{"formula": "4H-SiC(000-1) surface with every top-layer C capped by one H, after 1.0 H per nm² are exchanged for F", "case": "surface area of 0.98 nm² per cell", "xc": "HSE06//r2SCAN+rVV10", "remark": "on the hexagonally stacked one of this polytype's two terraces; r2SCAN+rVV10 missed its lab check on level shifts", "HOMO level of the slab's upper half relative to vacuum [eV]": -4.88, "LUMO energy of the top half of the slab with respect to the vacuum level [eV]": -1.44}